Simulation summary

With r²SCAN, we obtain for Sr2BiTaO6 in R3 a formation enthalpy of -2.75 eV/atom.
With r²SCAN, we obtain for CsCl-type MgPd a formation enthalpy of -0.72 eV/atom.
With r²SCAN, we obtain for tetragonal ZrGa₂ in I4₁/amd a formation enthalpy of -0.61 eV/atom.
Calculations on rhombohedral Ti₃Al₂N₂ in R3̄m with r2SCAN+rVV10 yield a formation enthalpy of -1.30 eV/atom.
With r2SCAN+rVV10, we obtain for LiBiOCl2 in P4/nmm a formation enthalpy of -1.69 eV/atom.
Calculations on rhombohedral CoV₂O₇ in R3̄ with r2SCAN+U yield a formation enthalpy of -1.80 eV/atom.
With r²SCAN, we obtain for rhombohedral MgNi₂In₂Sn in R3m a formation enthalpy of -0.20 eV/atom.
Calculations on trigonal PdAuSb₂ in P3̄m1 with r²SCAN yield a formation enthalpy of -0.23 eV/atom.
With r²SCAN, we obtain for tetragonal Zn₆S₅ in I4̄m2 a formation enthalpy of -0.80 eV/atom.
With r²SCAN, we obtain for TlGdO2 in R-3m a formation enthalpy of -2.47 eV/atom.
With r²SCAN, we obtain for hexagonal Ba₄Al₂Hf₂O₁₁ in P6₃/mmc a formation enthalpy of -3.41 eV/atom.
Calculations on orthorhombic Na₂ThAs₂ in Pnma with r²SCAN yield a formation enthalpy of -0.92 eV/atom.
Calculations on rhombohedral Si₅₁Se in R3 with r²SCAN yield a formation enthalpy of 0.03 eV/atom.
With r²SCAN, we obtain for trigonal Ba₃Sr₂Nb₄O₁₅ in P3̄m1 a formation enthalpy of -3.21 eV/atom.
Calculations on hexagonal PbCuI₃ in P6₃mc with r2SCAN+rVV10 yield a formation enthalpy of -0.47 eV/atom.
Measurements on CdSO4 (Pmn21) find a formation enthalpy of -933.4 kJ/mol (single crystal, 298 K). With r²SCAN, we obtain for α-CdSO₄ a formation enthalpy of -1.53 eV/atom.